Formula; Symmetry; System; Functional; Remark; Result
Si dangling-bond site (neighbours: two C, one O) near the SiO2-on-3C-SiC(001) interface; -; 0.8 Å into the 3C-SiC from interface 2; HSE06; "one site in one model; this method failed its lab check"; transition level above valence band of 3C-SiC (+1/0) 1.85 eV
α-quartz SiO2(0001) with 9.7 geminal silanols per nm²; -; etch step (*O)2SiCl2 + HCl(g) → (*O)SiCl3 + *OH (HCl breaking the Si-O back bond), 1.44 nm² cell; r²SCAN+rVV10; charges from the smooth valence density; net charge of the gas-derived atoms from Bader analysis of the adsorbed product state -0.04 e
AlI3 adsorbed on Al-terminated θ-CuAl2(001) precovered with 8.2 Cl per nm²; -; 1.46 nm² cell; rev-vdW-DF2; "this method missed its lab check on clean surfaces; the surface itself rearranges; the layer rearranges into a higher form than its reference, and a lower one may exist"; E_ads (negative if bound) -1.03 eV
4H-SiC; P63mc; vanadium (V, which isn't a vacancy) on Si's site next to interstitial H, 4H polytype, charge -2, spin 1, on the quasi-cubic site of Si, about Cs symmetry, nucleus: Si with 4 C at 1.83 to 1.93 Å and 1 H at 1.87 Å, 2.94 Å from the atom with the most spin, mean of 2 alike; DD-PBE0 on HSE06 geometries; the isotropic part lacks core polarization; "²⁹Si Fermi contact term -19.5 MHz; anisotropic ²⁹Si hyperfine constant b (A∥ = a + 2b) -0.78 MHz"
Si2H6/CO-covered δ-Ni2Si(100) (b < a < c, Ni-terminated, 5.7 CO/nm²); -; A = 1.05 nm²; r²SCAN+rVV10//rev-vdW-DF2; "the same calculation in rev-vdW-DF2 missed its lab check on clean surfaces; an adsorbate has partly split; it may split as it lands"; "E_ads (negative if bound) -1.76 eV; change in adsorption energy relative to the clean surface (positive = weaker binding) 1.69 eV"
ZB GaAs; -; gold replacing gallium, net spin moment: 1 μB for charge -1, 0 μB for charge -2; DD-r²SCAN; "from an extrapolated curve; such barriers missed their lab check, and real ones can be far lower"; classical hole capture barrier at charge -2 from the configuration coordinate diagram 1.05 eV
interstitial H at the Al3Sc(111)/N-terminated wurtzite AlN(000-1) coincidence interface; -; most stable interstitial site, 1.16 nm² per solute atom, 4:13 coincidence of surface unit cells, 13.9° in-plane rotation, strain in AlN of 3.2% and 3.2%; r²SCAN; "not checked against measurements; an idealized interface, with no sites tried inside the AlN"; segregation energy relative to an interstitial site in bulk Al3Sc (negative = favourable) -1.03 eV
hydroxylated monoclinic HfO2(-111), with 2.3 terminal OH and 2.3 bridging OH per nm²; -; band of the antisymmetric Ru-C stretch of CH bonded to two C and Ru (one mode per cell) at the reacting site after the step O-H* + RuCp2 → O-Ru(C5H5)* + CpH, 1.3 nm² cell; r²SCAN+rVV10; "not checked against measurements; the product may have lower forms; less sure, as it couples to atoms that were held"; IR band intensity per simulation cell (electric field along the surface normal) 1.3 km/mol